First-principles data

| formula | space group | case | functional | a [Å] | unit-cell edge length c [Å] | mean dopant–neighbour distance over the 4 closest atoms [Å] | volume change per atom [%] |
|---|---|---|---|---|---|---|---|
| ordered Cd0.875Zn0.125Te | P3m1 | Cl-on-Te substitution (Cl_Te) (site 3 of 8), 1 in 24 | DFT (r2SCAN) | 4.596 | 30.12 | 2.830 | 0.022 |